formula  system  method  remark  result
oxygen vacancy near the interface of silicon (001) with SiO$_2$  1.3 Å into the amorphous SiO2 from interface 1, total charge 0, reaction: Si-Si + HF → Si-F + H-Si  RPBE  one path at one site in one model; not checked against measurements  energy of the initial state with respect to the neutral site plus free HF 0.62 eV; saddle-point energy relative to the neutral site and HF at infinite separation 2.04 eV; relative energy of the final state (zero: separated neutral site and HF gas molecule) -0.74 eV
an O vacancy near the interface of Al-doped HfO2/SiO2 on Si(001)  0.8 Å into the amorphous SiO2 from interface 2, the first interface of SiO2 with HfO2, total charge 0, reaction: Si-Si + HF → Si-F + H-Si  HISS  one path at one site in one model; may include a change elsewhere in the stack; not checked against measurements  energy of the initial state with respect to the neutral site plus free HF -0.03 eV; saddle-point energy relative to the neutral site and HF at infinite separation 0.91 eV; relative energy of the final state (zero: separated neutral site and HF gas molecule) -1.59 eV
a regular Si-Si bond near the interface of SiO2 on Si0.75Ge0.25(001) strained to Si  1.5 Å into the Si0.75Ge0.25 from interface 1, total charge 0, reaction: Si-Si + HF → Si-F + H-Si  HSE06  one path at one site in one model; not checked against measurements  energy of the initial state with respect to the neutral site plus free HF 1.57 eV; relative energy of the final state (zero: separated neutral site and HF gas molecule) -0.07 eV